Computed values

When Cd4Be2S3Se3 (P3m1) is calculated with MACE-MPA-0 (machine-learned potential), the formation energy from the elements is -0.59 eV per atom.
We ran DFT (r2SCAN) on CdPbSeTe (R3m, #160) and found that its formation energy from the elements is -0.54 eV per atom.
When tin telluride (SnTe) (R3̄m, #166) is calculated with rev-vdW-DF2, the formation energy from the elements is -0.25 eV per atom. As measured, SnTe (Fm-3m) has a formation enthalpy of -60.7 kJ/mol (298 K).
We ran WC on MgMn4O8 (R-3m) and found that its formation energy from the elements is -2.02 eV per atom.
We ran PET-OMAD-S (machine-learned potential) on CGe₈Si (Imm2, #44) and found that its formation energy from the elements is 0.24 eV per atom.
When Ge2SbAsTe5 (P3m1) is calculated with PET-MAD-S 1.6 (machine-learned potential) (remark: doubtful: it includes the strain energy of another functional's geometry), the formation energy from the elements is -0.04 eV per atom.
We ran SevenNet-l3i5 (machine-learned potential) on HfO₆PbSr₂ (Fm3̄m, #225) and found that its formation energy from the elements is -2.50 eV per atom.
We ran DFT (PBE) on NaCl-type molybdenum mononitride and found that its formation energy from the elements is -0.07 eV per atom. In the lab, MoN (phase not stated) shows a formation enthalpy of -70 kJ/mol.
We ran SCAN on Cu₂LaSi (R3̄m, #166) (remark: doubtful: it includes the strain energy of another functional's geometry) and found that its formation energy from the elements is -0.43 eV per atom.
We ran DFT (r2SCAN) on TiPdSi2 (Pmc21) and found that its formation energy from the elements is -0.48 eV per atom.
When MgSe₆Zn₅ (P3m1, #156) is calculated with SevenNet-0 (machine-learned potential), the formation energy from the elements is -0.80 eV per atom.
When LaLuF6 (P2/m) is calculated with PW91, the formation energy from the elements is -4.04 eV per atom.
We ran DFT-LDA on B₂N₃Sc (C2/m, #12) (remark: doubtful: it includes the strain energy of another functional's geometry) and found that its formation energy from the elements is -1.66 eV per atom.
We ran DFT (r2SCAN) on H₄LiV (I4₁md, #109) (remark: not the ground state; doubtful: it includes the strain energy of another functional's geometry) and found that its formation energy from the elements is -0.07 eV per atom.
When DyMn6Sn6 (P6/mmm) is calculated with DFT (PBE), the formation energy from the elements is -0.12 eV per atom.
When CN₃Zr₄ (Pm3̄m, #221) is calculated with DFT (PBE), the formation energy from the elements is -1.59 eV per atom.
We ran DFT (PBE) on silicon carbide (SiC) (P6̄m2, #187) and found that its formation energy from the elements is 1.03 eV per atom. Measurements on SiC (3C, F-43m) find a formation enthalpy of -62.7 kJ/mol (298 K).
When a sheet of CuO is calculated with DFT (PBE), the formation energy from the elements is -0.41 eV per atom.
When HfSn₃Te₈ (P2/m, #10) is calculated with vdW-DF (remark: doubtful: it includes the strain energy of another functional's geometry), the formation energy from the elements is -0.18 eV per atom.
When Ge₂Ni₃PdSi₂ (Pm, #6) is calculated with DFT (PBE) (remark: doubtful: it includes the strain energy of another functional's geometry), the formation energy from the elements is -0.38 eV per atom.
When AsCaIZn (Pmm2, #25) is calculated with DFT (PBE), the formation energy from the elements is -0.75 eV per atom.
When Ti3Fe5 (Im-3m) is calculated with DFT (r2SCAN) (remark: doubtful: it includes the strain energy of another functional's geometry), the formation energy from the elements is -0.13 eV per atom.
When B₂Mo₅Si (T2) is calculated with vdW-DF (remark: doubtful: it includes the strain energy of another functional's geometry), the formation energy from the elements is -0.31 eV per atom.
We ran DFT-LDA on CoGaNa₂O₄ (P3̄m1, #164) (remark: doubtful: it includes the strain energy of another functional's geometry) and found that its formation energy from the elements is -1.84 eV per atom.
We ran MACE-MPA-0+D3(BJ) (machine-learned potential) on Pb3Hf2TiO9 (Pm) and found that its formation energy from the elements is -2.69 eV per atom.
When Ni3GeSi2 (Pm) is calculated with DFT (PBEsol), the formation energy from the elements is -0.44 eV per atom.
We ran WC on ordered In₀.₇₅Ga₀.₂₅Se (Cmmm, #65) (remark: doubtful: it includes the strain energy of another functional's geometry) and found that its formation energy from the elements is -0.43 eV per atom.
When Pt2GeSi (Pmn21) is calculated with revPBE (remark: doubtful: it includes the strain energy of another functional's geometry), the formation energy from the elements is -0.52 eV per atom.
When hafnium silicate (HfSiO₄) (Cmmm, #65) is calculated with DFT-LDA, the formation energy from the elements is -3.39 eV per atom. Experiment gives HfSiO4 (hafnon (zircon structure), I41/amd) a formation enthalpy of -2050.6 kJ/mol (298 K, drop solution calorimetry).
When Mn₅MoO₈ (C2, #5) is calculated with PBE+U, the formation energy from the elements is -1.99 eV per atom.
When NbSSe (P6̄m2, #187) (P6̄m2-type order, 35% pairs of dissimilar atoms) is calculated with DFT-LDA (remark: doubtful: it includes the strain energy of another functional's geometry), the formation energy from the elements is -1.07 eV per atom.
When SnTe₄W (P6̄m2, #187) is calculated with rev-vdW-DF2, the formation energy from the elements is 0.03 eV per atom.